DFT results

| Compound | Symmetry | Method | Volumetric mass density [g/cc] | Energy above the lowest-energy combination of other phases [meV per atom] | Cohesive energy [eV atom⁻¹] | Density of states at the Fermi energy [per eV per atom] |
|---|---|---|---|---|---|---|
| trigonal HfNi2S2 | P-3m1 | r²SCAN | 8.53 | 214 | 5.18 | 0.09 |